Computed values

crystal	symmetry	case	method	remark	result
amorphous In-Ga-Zn-O (In:Ga:Zn = 3:1:1)	-	O atom (neighbours Ga at 1.89 Å (which has 5 O), In at 2.03 Å (4 O), In at 2.17 Å (5 O); 2.61 Å from the defect) at an O vacancy (charge +2; the missing O was bonded to 4 In; nearest metals In at 2.4 Å, Ga at 2.4 Å, In at 2.6 Å, In at 2.7 Å and In at 2.7 Å)	HSE06 on r²SCAN geometries	such values missed their lab check; a learned potential made the glass; the structure isn't a minimum in HSE06	NQCC C_Q for ¹⁷O 6.63 MHz; EFG asymmetry parameter η 0.36
ruthenium metal	P6_3/mmc, hexagonal	Al substitutional (AlRu)	DFT (r2SCAN)	-	point-defect relaxation volume from a 216-site supercell calculation 0.8 Å³; shortest defect–Ru distance 2.67 Å; net atomic charge of the Al defect atom from Bader analysis 2.04 e
amorphous Si52N56H16 (a model of Si-rich SiN:H at 13 at.% H concentration)	-	reaction Si-N + H2O → Si-OH + H-N of one molecule with one Si-N bond, at one 1.75 Å bond picked for a low transition state, with the attacked Si bonded to 3 N and 1 Si, and the leaving N to 1 H and 2 Si at angles of 109° and 123° to the bond	PBE0-D3(BJ) on r²SCAN+rVV10 geometries	not checked against measurements; the glass is a bond-switching model	energy of the pre-reaction complex relative to the gas-phase molecule and the bare glass -0.51 eV
amorphous In-Ga-Zn-O (In:Ga:Zn = 1:1:2)	-	In atom (bonded to 5 O; 3.79 Å from the defect) at an O vacancy holding one H (charge +1; as H on metal; the missing O was bonded to 1 Ga and 2 Zn; nearest metals Zn at 1.7 Å, Zn at 1.8 Å, Ga at 2.6 Å, Zn at 3.1 Å and Ga at 3.2 Å)	LAK on r²SCAN geometries	such values missed their lab check, which had only other elements; a learned potential made the glass	¹¹⁵In NMR quadrupolar coupling parameter C_Q -296 MHz